First-principles data

| crystal | space group | system | functional | remark | result | measured |
|---|---|---|---|---|---|---|
| Hf6NO | P-31c | zirconium dopant on a hafnium site (Zr_Hf), 8.33% Zr substitution | r2SCAN+rVV10 | - | electronic density of states near the Fermi level (within about 0.4 eV) 0.489 states/eV per atom | - |
| MgCd2Zn3O6 | Pm | copper dopant on a cadmium site (Cu_Cd) (site 1 of 2), sublattice concentration 1/4 | hybrid DFT (HSE06) | doubtful: it includes the strain energy of another functional's geometry | ΔE_sub 0.99 eV | - |
| LaNiSi2 | R-3m | (11-20)-oriented surface, thickness t = 7.8 Å | DFT (r2SCAN) | - | electronic density of states near the Fermi level (within about 0.2 eV) 0.381 states/eV per atom | - |
| Cd3SSeTe | P63mc | phosphorus dopant on a sulfur site (P_S), sublattice concentration 1/6 | DFT (PBEsol) | - | ΔE_sub 1.79 eV | - |
| Ca2Mg3Ga | R-3m | neutral antisite gallium on the magnesium sublattice (Ga_Mg), 24 atoms per supercell | hybrid DFT (HSE06) | - | electronic density of states near the Fermi level (within about 0.4 eV) 0.470 states/eV per atom | - |
| YNi4Sn6 | I-42m | (100)-oriented surface, thickness t = 10.1 Å | DFT (r2SCAN) | - | electronic density of states near the Fermi level (within about 0.2 eV) 0.545 states/eV per atom | - |
| WMo4S4Se6 | - | sheet | hybrid DFT (HSE06) | doubtful | EA 3.97 eV | - |
| germanium disulfide | P42/nmc | gold dopant on a germanium site (Au_Ge), sublattice concentration 1/8 | DFT (LDA) | doubtful: it relaxed to a cell whose proportions differ from the given one's by over 8% | calculated largest energy gap near the Fermi level 0.422 eV; calculated HOMO-LUMO energy gap ΔEHL 0.000 eV | undoped GeS2 (phase not stated): band gap = 3.4 eV |
| NiGeO3 | R-3 | (0001)-oriented surface, thickness t = 4.5 Å | LDA+U+SOC | - | VBM depth below vacuum 6.28 eV | - |
| AuGa | P63/mmc | (10-10)-oriented surface, thickness t = 10.0 Å | hybrid DFT (HSE06) | doubtful: it includes the strain energy of another functional's geometry | surface energy per unit area 0.77 J/m^2 | - |
| BSeS | P-1 | - | DFT (r2SCAN) | - | calculated band-gap energy 2.10 eV | - |
| Ti9Sc2Al25 | Immm | dopant pair: middle | hybrid DFT (HSE06) | - | electronic density of states near the Fermi level (within about 0.4 eV) 0.427 states/eV per atom | - |
| lead hafnate | R-3 | (11-20)-oriented surface, thickness t = 11.3 Å | DFT (r2SCAN) | - | surface energy per unit area 0.82 J/m^2 | - |
| Sr2Ag | Pnma | (001) surface, 11.1 Å film | DFT (r2SCAN) | - | surface energy per unit area 0.48 J/m^2 | - |
| Mn2Bi3 | R-3c | - | PBEsol+DMFT | - | largest paramagnetic-state d-shell local moment at long times 3.447 μB; largest instantaneous d-shell moment m_inst 3.601 μB | - |
| La2NiS | Cmcm | - | DFT (r2SCAN) | doubtful: it includes the strain energy of another functional's geometry | heat of formation -1.31 eV atom⁻¹ | - |
| V3Mo | Immm | (100)-oriented surface, thickness t = 9.0 Å | DFT (r2SCAN) | - | electronic density of states near the Fermi level (within about 0.2 eV) 1.379 states/eV per atom | - |
| Sr2ScSbO6 | I4/m | neutral antisite antimony on the strontium sublattice (Sb_Sr), 30 atoms per supercell | MS1 | - | net spin magnetization integrated over the cell 1.001 μB; largest on-site spin moment 0.375 μB | - |
| CaYAgIn | F-43m | neutral antisite silver on the calcium sublattice (Ag_Ca), 32-atom cell, chemical potentials of the pure elements | DFT (PBEsol) | - | defect formation energy 1.03 eV | - |
| ordered CuS0.5Te0.5 | I-42d | - | DFT (LDA) | - | electronic density of states near the Fermi level (within about 0.2 eV) 0.658 states/eV per atom | - |
| Hf2TiSnZn2N2 | Amm2 | - | DFT (PBEsol) | - | heat of formation -0.50 eV atom⁻¹ | - |
| Sc5MnCu4 | P4/mmm | (110)-oriented surface, thickness t = 9.0 Å | hybrid DFT (HSE06) | - | electronic density of states near the Fermi level (within about 0.2 eV) 0.599 states/eV per atom; spin polarization near EF -14.13 %; largest on-site spin moment 3.746 μB | - |
| Y2Sc3GaN6 | C2/m | neutral scandium vacancy (V_Sc) (site 1 of 2), 36-atom cell, chemical potentials of the pure elements | r2SCAN+D3(BJ) | doubtful: it includes the strain energy of another functional's geometry | defect formation energy 8.89 eV | - |
| CsRbPbCd2Se4 | Cm | - | PET-OMAD-S+D3(BJ) (machine-learned potential) | - | polycrystalline shear wave velocity 1.631 km s⁻¹; Debye characteristic temperature from elastic data 175.4 K | - |